Simulation summary

We ran GGA-PBEsol on RuPdP (F-43m) (remark: without LO-TO splitting) and found that its maximum zone-center phonon frequency (no LO-TO splitting) is 333 cm⁻¹.

We ran r²SCAN on a (110) slab of Rh3Sb4Sr2 (No. 69) (10.3 Å film) and found that its density of electronic states g(E) within roughly 0.2 eV on either side of the Fermi level is 0.471 states/eV per atom.

When Sc substituting for In (site 1 of 2) in InAlN2 (Pmm2) (1 in 12) is calculated with DD-RSH-CAM, the theoretical largest gap near E_F is 2.500 eV and the theoretical HOMO-LUMO gap is 2.500 eV. In experiments on Al0.5In0.5N (alloy, wurtzite, P63mc), the optical gap is 2.56 eV (film, sputtered on sapphire, degenerate n-type 10^20-10^21 cm-3, Burstein-Moss shifted).

When neutral Ge on the Pt site in GeHfPt (No. 62) (24-atom cell) is calculated with r²SCAN, the mean radial displacement of the defect's first coordination shell (positive outward) is 0.007 Å and the maximum host-atom displacement is 0.358 Å.

When Cu on the Au site in AuMg2Rh (No. 123) (1 in 8) is calculated with SG4, the density of electronic states g(E) within roughly 0.4 eV on either side of the Fermi level is 0.296 states/eV per atom.

When Mg4SnGeO8 (F-43m) is calculated with r²SCAN, the atomic volume is 11 Å³ per atom.

When ordered Ta7Si0.5Ge0.5 (No. 65) is calculated with r²SCAN, the atomic volume is 18 Å³ per atom.

We ran r²SCAN+SOC on Hf on the Nb site in MoNbW6 (No. 65) (1 in 4) (remark: doubtful: it includes the strain energy of another functional's geometry) and found that its substitutional energy is 0.3 eV.

We ran r²SCAN on Cu on the Zn site (site 3 of 5) in MgO6Zn5 (No. 6) (1 in 10) and found that its theoretical largest gap near E_F is 0.272 eV and its theoretical HOMO-LUMO gap is 0.187 eV.

We ran HSE on Ir on the Co site (16-fold site) in Co2Fe (No. 160) (1 in 16) and found that its density of electronic states g(E) within roughly 0.4 eV on either side of the Fermi level is 0.343 states/eV per atom, its spin polarization near the Fermi level is -40.37 %, its cell spin magnetic moment is 53.43 μB and its largest single-site spin moment (m_max) is 3.299 μB.

When a (100) slab of Cu3Ni4 (No. 139) (4.9 Å film) is calculated with GGA-PBEsol, the total magnetic moment per atom is 0.3 μB/atom.

When Ga on the Sn site in AuPd2SbSn (No. 156) (1 in 6) is calculated with r²SCAN, the unit cell dimension a is 4.459 Å, the lattice parameter c is 5.675 Å, the average bond length at the dopant site (6 nearest neighbors) is 2.603 Å and the change in cell volume per atom is -1.502 %.

We ran DFT-LDA on the (110) surface of MnCu3Al4 (P4/mmm) (10.3 Å film) (remark: doubtful: it includes the strain energy of another functional's geometry) and found that its γ_surf is 1.1 J m⁻².

We ran r²SCAN on TaCo2Ni (I-4m2) and found that its total magnetic moment per atom is 0.5 μB/atom.

We ran HSE on a (100) slab of Hg2STe2Zn (No. 119) (8.7 Å film) and found that its theoretical minimum direct band gap is 1.333 eV.

We ran r²SCAN on Al4InP2Sb3 (Imm2) and found that its ρ is 4.061 g cm⁻³, its mean NN distance is 2.492 Å, its unit cell dimension a is 4.205 Å, its b-axis length is 21.15 Å, its lattice parameter c is 5.978 Å and its average bond length from In to its 4 closest atoms is 2.679 Å.

We ran HSE on LiMgPtSb (No. 216) and found that its density of electronic states g(E) within roughly 0.2 eV on either side of the Fermi level is 0.069 states/eV per atom.

We ran GGA-PBEsol on Mg2Sc2Ti (No. 69) and found that its theoretical band gap is 0.0 eV.

When a neutral Ag vacancy (6-fold site) in Sr3Ag8In3 (C2/m) (28-atom cell) is calculated with HSE03, the density of electronic states g(E) within roughly 0.4 eV on either side of the Fermi level is 0.418 states/eV per atom.

We ran GGA-PBEsol on Mo4NbW (No. 35) and found that its compression modulus is 269 GPa.

We ran AM05 on neutral Ge on the Ni site in Ge2HfNi2 (No. 139) (25-atom cell) and found that its density of electronic states g(E) within roughly 0.4 eV on either side of the Fermi level is 0.414 states/eV per atom.

We ran GGA-PBEsol on a (100) slab of ordered InP0.5As0.5 (No. 31) (8.5 Å film) and found that its ionization energy is 5.1 eV.

We ran GGA-PBEsol on Hf substituting for Zr in PbZrO3 (Pbam) (1 in 8) (remark: doubtful: two programs disagree under PBEsol) and found that its substitutional energy is -0.2 eV.

When Au2CaGa2Zn2 (No. 166) is calculated with optB88-vdW (remark: doubtful: it includes the strain energy of another functional's geometry), the ΔH_f is -0.4 eV per atom.